DFT results

crystal	symmetry	system	functional	result
InNbTi₂(001) slab	Cmcm, #63	9.4 Å thick film	r²SCAN	calculated energy gap 0.00 eV
HfAg₂BaSe₄(001) slab	I222, #23	12.7 Å thick film	PET-OMat-S (machine-learned potential)	surface energy σ 0.15 J/m²
Pd7Ag2	P-31m	(10-11) surface, 10.6 Å film	r²SCAN	mean distance to the closest neighbouring atom 2.714 Å; film thickness (nucleus to nucleus) 9.600 Å; minimum interatomic distance 2.666 Å
Al₃Ru₆NbTi₂(101̄0) slab	P3̄m1, #164	11.1 Å thick film	r2SCAN+SOC	surface energy σ 2.79 J/m²